- aqueous [Ce(C₂O₄)(H₂O)₆]⁺ ion, dodecahedral, doublet, ligand bound by 2 carboxyl O; ligand, in any protonation state: oxalate: ωB97M-V/SMD//B3LYP-D4 with no outer waters lowest Wiberg bond order from Ce to the ligand's carboxyl O 0.42, highest Wiberg bond order from Ce to the ligand's carboxyl O 0.46, lowest Wiberg bond order from Ce to water 0.28, highest Wiberg bond order from Ce to water 0.30
- aqueous [Ce(C6H5O7)(H2O)6], capped square antiprismatic, doublet, ligand bound by 1 alcohol OH and 2 carboxyl O, protonated at coordinated alcohol O; ligand, in any protonation state: citrate: ωB97M-V/SMD//B3LYP-D4 with no outer waters lowest Wiberg bond order from Ce to the ligand's carboxyl O 0.35, highest Wiberg bond order from Ce to the ligand's carboxyl O 0.43, Wiberg bond order from Ce to the ligand's alcohol OH 0.34, lowest Wiberg bond order from Ce to water 0.26, highest Wiberg bond order from Ce to water 0.28